Computed values

When CaSbF6 (R-3) is calculated with DFT (PBEsol), the mean atomic volume is 19 A^3/atom.
We ran DFT (PBEsol) on Ni3PdB2 (Pm) and found that its mean atomic volume is 10 A^3/atom.
We ran r2SCAN meta-GGA on Ru3Rh (Imm2) and found that its mean atomic volume is 14 A^3/atom.
We ran r2SCAN meta-GGA on Nb8Co (I4/mmm) and found that its mean atomic volume is 17 A^3/atom.
We ran MACE-MPA-0+D3(BJ) (machine-learned potential) on YRhTe (F-43m) and found that its mean atomic volume is 22 A^3/atom.
When Sr2MgZn (R3m) is calculated with DFT (PBEsol), the mean atomic volume is 37 A^3/atom.
When HfZrTa2Se8 (C2/m) is calculated with r2SCAN+D3(BJ), the mean atomic volume is 24 A^3/atom.
When Ca2MgAu (P4/mmm) is calculated with r2SCAN meta-GGA, the mean atomic volume is 27 A^3/atom.
We ran r2SCAN meta-GGA on Sc2Mn2FeCo3C2 (Fmmm) (remark: doubtful) and found that its mean atomic volume is 12 A^3/atom.
We ran r2SCAN meta-GGA on MnNi5Zn6 (Immm) and found that its mean atomic volume is 12 A^3/atom.
We ran r2SCAN meta-GGA on Ba3Pd2PtMn3Ga3 (Cm) and found that its mean atomic volume is 25 A^3/atom.
We ran r2SCAN meta-GGA on PtAgCu5Al (R3m) and found that its mean atomic volume is 13 A^3/atom.